Relaxed structures from a DFT study of N on S's site in ZnS (F-43m)

They can include metastable forms, forms that only their symmetry keeps from distorting, and reference structures, such as a clean host or a free molecule. Many lattices were held, and may come from another functional. Learned potentials proposed many of the starting structures, and made any amorphous part.

A supercell with the defect (1 N, 31 S and 32 Zn atoms, charge -1), relaxed in r2SCAN:
64
Lattice="0 10.7803 0 -10.7803 0 0 0 0 10.7803" pbc="T T T"
Zn -5.366 0.025 0.018
Zn -0.003 0.022 0.003
Zn -8.11 2.696 0.004
Zn -5.37 5.388 0.003
Zn -8.114 8.057 0.019
Zn -2.695 8.062 0.004
Zn -2.48 2.911 0.219
Zn -0.219 5.172 0.219
S -3.997 1.394 1.329
S -6.737 4.044 1.346
N -1.349 4.042 1.349
S -9.477 6.695 1.333
S -6.737 9.435 1.347
S -1.346 9.435 1.346
S -9.476 1.392 1.362
S -3.999 6.695 1.362
Zn -0.219 2.911 2.48
Zn -2.48 5.172 2.48
Zn -8.114 0.026 2.681
Zn -2.694 0.024 2.694
Zn -5.368 2.697 2.694
Zn -8.11 5.387 2.695
Zn -5.365 8.058 2.681
Zn -0.004 8.062 2.695
S -6.737 1.355 4.036
S -1.329 1.394 3.997
S -9.476 4.029 3.999
S -3.997 4.061 3.997
S -6.735 6.734 4.037
S -1.362 6.695 3.999
S -9.437 9.436 4.037
S -4.036 9.434 4.036
Zn -5.387 0.003 5.387
Zn -0.018 0.025 5.366
Zn -8.113 2.71 5.365
Zn -2.694 2.697 5.367
Zn -5.366 5.373 5.365
Zn -0.003 5.388 5.37
Zn -8.09 8.081 5.388
Zn -2.681 8.058 5.365
S -9.437 1.354 6.736
S -4.036 1.355 6.737
S -6.737 4.045 6.737
S -1.346 4.044 6.737
S -9.436 6.735 6.739
S -4.037 6.734 6.735
S -6.736 9.435 6.736
S -1.347 9.435 6.737
Zn -8.09 0.002 8.09
Zn -2.681 0.026 8.114
Zn -5.365 2.71 8.113
Zn -0.004 2.696 8.11
Zn -8.115 5.373 8.114
Zn -2.695 5.387 8.11
Zn -5.388 8.081 8.09
Zn -0.019 8.057 8.114
S -6.736 1.354 9.437
S -6.739 6.735 9.436
S -9.436 9.433 9.436
S -4.037 9.436 9.437
S -1.362 1.392 9.476
S -3.999 4.029 9.476
S -9.477 4.058 9.477
S -1.333 6.695 9.477

A supercell with the defect (1 N, 31 S and 32 Zn atoms, charge -1), relaxed in HSE06:
64
Lattice="0 10.7803 0 -10.7803 0 0 0 0 10.7803" pbc="T T T"
Zn -5.365 0.026 0.017
Zn -0.004 0.023 0.004
Zn -8.11 2.697 0.004
Zn -5.368 5.387 0.004
Zn -8.113 8.058 0.019
Zn -2.694 8.062 0.004
Zn -2.478 2.913 0.221
Zn -0.22 5.171 0.22
S -3.996 1.395 1.328
S -6.737 4.044 1.347
N -1.348 4.043 1.348
S -9.477 6.694 1.332
S -6.737 9.435 1.347
S -1.347 9.434 1.347
S -9.477 1.393 1.364
S -3.998 6.694 1.364
Zn -0.221 2.913 2.478
Zn -2.478 5.17 2.478
Zn -8.113 0.026 2.68
Zn -2.693 0.025 2.693
Zn -5.366 2.698 2.693
Zn -8.11 5.387 2.694
Zn -5.365 8.059 2.68
Zn -0.004 8.062 2.694
S -6.737 1.355 4.036
S -1.328 1.395 3.996
S -9.477 4.027 3.998
S -3.996 4.063 3.996
S -6.736 6.734 4.037
S -1.364 6.694 3.998
S -9.437 9.435 4.037
S -4.036 9.434 4.036
Zn -5.387 0.004 5.387
Zn -0.017 0.026 5.365
Zn -8.113 2.711 5.365
Zn -2.693 2.698 5.366
Zn -5.365 5.374 5.365
Zn -0.004 5.387 5.368
Zn -8.091 8.08 5.388
Zn -2.68 8.059 5.365
S -9.437 1.354 6.736
S -4.036 1.355 6.737
S -6.737 4.044 6.737
S -1.347 4.044 6.737
S -9.438 6.734 6.739
S -4.037 6.734 6.736
S -6.737 9.434 6.737
S -1.347 9.435 6.737
Zn -8.091 0.003 8.091
Zn -2.68 0.026 8.113
Zn -5.365 2.711 8.113
Zn -0.004 2.697 8.11
Zn -8.114 5.373 8.113
Zn -2.694 5.387 8.11
Zn -5.388 8.08 8.091
Zn -0.019 8.058 8.113
S -6.736 1.354 9.437
S -6.739 6.734 9.438
S -9.438 9.432 9.438
S -4.037 9.435 9.437
S -1.364 1.393 9.477
S -3.998 4.027 9.477
S -9.477 4.059 9.477
S -1.332 6.694 9.477

A supercell with the defect (1 N, 31 S and 32 Zn atoms, charge -1), relaxed in PBEsol:
64
Lattice="0 10.7803 0 -10.7803 0 0 0 0 10.7803" pbc="T T T"
Zn -5.365 0.026 0.018
Zn -0.004 0.022 0.004
Zn -8.11 2.696 0.004
Zn -5.369 5.387 0.004
Zn -8.114 8.057 0.02
Zn -2.695 8.062 0.004
Zn -2.48 2.911 0.219
Zn -0.219 5.172 0.219
S -3.995 1.396 1.328
S -6.737 4.044 1.346
N -1.348 4.042 1.348
S -9.478 6.694 1.333
S -6.736 9.435 1.346
S -1.347 9.434 1.347
S -9.477 1.393 1.362
S -3.998 6.695 1.362
Zn -0.219 2.911 2.48
Zn -2.48 5.172 2.479
Zn -8.113 0.026 2.681
Zn -2.694 0.024 2.694
Zn -5.367 2.697 2.694
Zn -8.11 5.387 2.695
Zn -5.365 8.058 2.681
Zn -0.004 8.062 2.695
S -6.737 1.356 4.035
S -1.328 1.396 3.995
S -9.477 4.029 3.998
S -3.995 4.062 3.995
S -6.735 6.734 4.036
S -1.362 6.695 3.998
S -9.437 9.436 4.037
S -4.035 9.434 4.035
Zn -5.387 0.004 5.387
Zn -0.018 0.026 5.365
Zn -8.113 2.71 5.365
Zn -2.694 2.697 5.367
Zn -5.365 5.373 5.365
Zn -0.004 5.387 5.369
Zn -8.091 8.08 5.389
Zn -2.681 8.058 5.365
S -9.437 1.354 6.735
S -4.035 1.356 6.737
S -6.736 4.045 6.736
S -1.347 4.044 6.737
S -9.438 6.734 6.739
S -4.037 6.735 6.735
S -6.736 9.435 6.736
S -1.346 9.435 6.736
Zn -8.091 0.002 8.091
Zn -2.681 0.026 8.113
Zn -5.365 2.71 8.113
Zn -0.004 2.696 8.11
Zn -8.114 5.371 8.114
Zn -2.695 5.387 8.11
Zn -5.389 8.08 8.091
Zn -0.02 8.057 8.114
S -6.735 1.354 9.437
S -6.739 6.734 9.438
S -9.438 9.432 9.437
S -4.037 9.436 9.437
S -1.362 1.393 9.477
S -3.998 4.029 9.477
S -9.478 4.058 9.478
S -1.333 6.694 9.478

A supercell with the defect (1 N, 31 S and 32 Zn atoms, charge -1), relaxed in RPBE:
64
Lattice="0 10.7803 0 -10.7803 0 0 0 0 10.7803" pbc="T T T"
Zn -5.366 0.025 0.018
Zn -0.004 0.023 0.004
Zn -8.11 2.696 0.004
Zn -5.368 5.387 0.004
Zn -8.113 8.058 0.02
Zn -2.695 8.061 0.004
Zn -2.484 2.907 0.215
Zn -0.215 5.176 0.215
S -3.995 1.396 1.324
S -6.737 4.044 1.347
N -1.348 4.043 1.348
S -9.477 6.694 1.329
S -6.736 9.435 1.346
S -1.347 9.434 1.347
S -9.476 1.393 1.366
S -3.998 6.695 1.366
Zn -0.215 2.907 2.484
Zn -2.484 5.176 2.484
Zn -8.112 0.025 2.681
Zn -2.694 0.025 2.694
Zn -5.366 2.697 2.694
Zn -8.11 5.387 2.695
Zn -5.366 8.059 2.68
Zn -0.004 8.061 2.695
S -6.736 1.355 4.036
S -1.324 1.396 3.995
S -9.476 4.025 3.998
S -3.995 4.067 3.995
S -6.736 6.735 4.037
S -1.366 6.695 3.998
S -9.437 9.435 4.037
S -4.036 9.435 4.036
Zn -5.388 0.003 5.388
Zn -0.018 0.025 5.366
Zn -8.112 2.711 5.366
Zn -2.694 2.697 5.366
Zn -5.366 5.373 5.366
Zn -0.004 5.387 5.368
Zn -8.091 8.08 5.389
Zn -2.68 8.059 5.366
S -9.436 1.354 6.736
S -4.036 1.355 6.736
S -6.736 4.045 6.736
S -1.347 4.044 6.737
S -9.438 6.734 6.739
S -4.037 6.735 6.736
S -6.737 9.435 6.737
S -1.346 9.435 6.736
Zn -8.091 0.002 8.091
Zn -2.681 0.025 8.112
Zn -5.366 2.711 8.112
Zn -0.004 2.696 8.11
Zn -8.113 5.371 8.113
Zn -2.695 5.387 8.11
Zn -5.389 8.08 8.091
Zn -0.02 8.058 8.113
S -6.736 1.354 9.436
S -6.739 6.734 9.438
S -9.437 9.433 9.437
S -4.037 9.435 9.436
S -1.366 1.393 9.476
S -3.998 4.025 9.476
S -9.477 4.062 9.477
S -1.329 6.694 9.477
